DFT results

RPBE//r2SCAN+rVV10 predicts that the removal of one surface atom as Mo(g) on Mo(110) precovered with 0.5 ML O in threefold hollow sites (2×1), with 3.6 F/nm² then adsorbed (lateral cell area of 1.12 nm²) (remark: not checked against measurements; an upper bound) has an energy of removal at the most favourable site found, using surface ligands where any are needed of 6.90 eV.